Simulation summary

When FeCoSi [Pnma] is calculated with PBEsol (remark: doubtful: the run may have ended in a false, metastable or unconverged electronic or spin state), the total magnetic moment per atom is 0.58 μ_B/atom. When a two-dimensional crystal of AgSbGa2S5 (biaxial in-plane strain ε = +2%) is calculated with PBEsol, the calculated energy band gap is 0.00 eV. We ran GW (G₀W₀@PBE) on ordered In0.25Al0.75P0.75As0.25 [Pmm2, No. 25] and found that its calculated energy band gap is 1.98 eV. When TaPtGe [Pnma, No. 62] is calculated with PBEsol, the Θ_D (elastic) is 215.1 K. When TiMo2S8 [P-3m1, No. 164] is calculated with rev-vdW-DF2, the E_f is -0.51 eV per atom. When C3H5NTe2 [P-1] (at 4 GPa) is calculated with HSE06+D3, the crystal density is 3.926 g/cm³, the mean nearest-neighbour (NN) spacing is 1.273 Å, the shortest C–neighbor distance in the first coordination shell is 1.086 Å, the distance from carbon to the furthest atom in its first coordination sphere is 1.301 Å and the volume change is -24.24 %. We ran PBEsol on MgBi2O4 [C2/m, No. 12] (4.5 GPa) and found that its m_e* is 0.75 m₀. We ran LDA on ordered ZnVSe1.5S1.5 [Pm, No. 6] (remark: doubtful: it includes the strain energy of another functional's geometry) and found that its E_f is -0.65 eV per atom.